Simulation summary

Task: estimate the harmonic transition-state theory on rev-vdW-DF2 result for dissociation of adsorbed SiI$_{2}$CH$_{2}$CHCH$_{2}$ into SiICH$_{2}$CHCH$_{2}$* and I* on Si-terminated NiSi$_{2}$(111) (remark: this method missed its lab check on barriers).
Answer: 200 °C forward rate constant, log10(k/s⁻¹) 8.1, 300 °C forward rate constant, log10(k/s⁻¹) 8.9, 400 °C forward rate constant, log10(k/s⁻¹) 9.5 and log10(k$_{rev}$/s⁻¹) at 300 °C, per site at unit coverages 5.6

Q: What does harmonic transition-state theory on optB88-vdW//rev-vdW-DF2 give for the reaction CHOH* → HCO* + H* on Al/Rh-terminated RhAl(110) (remark: the same calculation in rev-vdW-DF2 missed its lab check on barriers)?
A: The 200 °C forward rate constant, log10(k/s⁻¹) is 10.5, the 300 °C forward rate constant, log10(k/s⁻¹) is 10.9, the 400 °C forward rate constant, log10(k/s⁻¹) is 11.2 and the log10(k$_{rev}$/s⁻¹) at 300 °C, per site at unit coverages is 3.3.

Task: estimate the harmonic transition-state theory on r²SCAN+rVV10//rev-vdW-DF2 result for the decomposition of adsorbed CH$_{2}$NH$_{2}$ to adsorbed CH$_{2}$NH and adsorbed H on the nitrogen-terminated (10$\bar{1}$1) face of ε-TaN (remark: the same calculation in rev-vdW-DF2 missed its lab check on barriers).
Answer: 200 °C forward rate constant, log10(k/s⁻¹) 4.6, 300 °C forward rate constant, log10(k/s⁻¹) 6.0, 400 °C forward rate constant, log10(k/s⁻¹) 7.0 and log10(k$_{rev}$/s⁻¹) at 300 °C, per site at unit coverages -6.7

Task: estimate the harmonic transition-state theory on r²SCAN+rVV10//rev-vdW-DF2 result for the reaction Ir(CH$_{2}$CHCH$_{2}$)(CO)$_{3}$* + O* → Ir(CH$_{2}$CHCH$_{2}$)(CO)$_{2}$* + CO$_{2}$* on the Ir(211) surface (remark: the same calculation in rev-vdW-DF2 missed its lab check on barriers; a lower path, on which other bonds change too, may exist; the barrier may be far too high, as the path may not begin at the reactant's lowest pose; only an estimate, as no saddle converged).
Answer: log10(k$_{f}$/s⁻¹) at 200 °C, per site at unit coverages -7.7, log10(k$_{f}$/s⁻¹) at 300 °C, per site at unit coverages -4.1, log10(k$_{f}$/s⁻¹) at 400 °C, per site at unit coverages -1.6 and log10(k$_{rev}$/s⁻¹) at 300 °C, per site at unit coverages -14.4

Q: What does harmonic transition-state theory on r²SCAN+rVV10//rev-vdW-DF2 give for the reaction Mo((CH3)3CN)* → Mo* + (CH3)3CN* on Si-terminated tetragonal MoSi2(112) (remark: the same calculation in rev-vdW-DF2 missed its lab check on barriers; a much lower path may exist)?
A: The 200 °C forward rate constant, log10(k/s⁻¹) is -6.4, the 300 °C forward rate constant, log10(k/s⁻¹) is -3.1, the 400 °C forward rate constant, log10(k/s⁻¹) is -0.8 and the log10(k$_{rev}$/s⁻¹) at 300 °C, per site at unit coverages is 0.5.

Q: What does harmonic transition-state theory on r²SCAN+rVV10//rev-vdW-DF2 give for the reaction Hf(N(CH3)2)4(NH)* → Hf(N(CH3)2)4* + NH* on Hf/N-terminated HfN(100) (remark: the same calculation in rev-vdW-DF2 missed its lab check on barriers; the program warned about an electronic state)?
A: The 200 °C forward rate constant, log10(k/s⁻¹) is -9.2, the 300 °C forward rate constant, log10(k/s⁻¹) is -5.3, the 400 °C forward rate constant, log10(k/s⁻¹) is -2.5 and the log10(k$_{rev}$/s⁻¹) at 300 °C, per site at unit coverages is 11.0.

Q: What does harmonic transition-state theory on rev-vdW-DF2 give for the reaction chd* → cyclo[CH2CHCHCHCHCH]* + H* on Al-terminated γ-TiAl(110) (chd: 1,3-cyclohexadiene) (remark: this method missed its lab check on barriers)?
A: The 200 °C forward rate constant, log10(k/s⁻¹) is 5.8, the 300 °C forward rate constant, log10(k/s⁻¹) is 6.9, the 400 °C forward rate constant, log10(k/s⁻¹) is 7.7, the log10(k$_{rev}$/s⁻¹) at 300 °C, per site at unit coverages is 4.2 and the log10 of the fraction of gas-phase collisions with the surface that lead to reaction at 300 °C is -3.8.

Task: estimate the harmonic transition-state theory on rev-vdW-DF2 result for the reaction Al(CH3CH(CH2)CH3)3F* → Al(CH3CH(CH2)CH3)3* + F* on Al/Ir-terminated IrAl(110) (remark: this method missed its lab check on barriers; a bond is so stretched that an adsorbate may be little more than its pieces; the barrier may be far too high, as the path may not begin at the reactant's lowest pose).
Answer: 200 °C forward rate constant, log10(k/s⁻¹) 1.5, 300 °C forward rate constant, log10(k/s⁻¹) 3.4 and 400 °C forward rate constant, log10(k/s⁻¹) 4.8